Simulation summary

* InTbBa2S5 (space group #36): r2SCAN+rVV10 energy separation between the two highest valence bands 0.00 eV
* BaH2TeO2F4 (space group Pmn21): r²SCAN energy separation between the two highest valence bands 0.00 eV